- BaSc2Se4O12 [P-1], Bi substituting for Se (site 2 of 2), 1 in 8: HSE06 theoretical widest DOS gap near the Fermi level E_F 4.393 eV, theoretical occupied-unoccupied gap 1.236 eV, total spin magnetic moment of the cell 1 Bohr magnetons, maximum atom-resolved spin moment 0.363 Bohr magnetons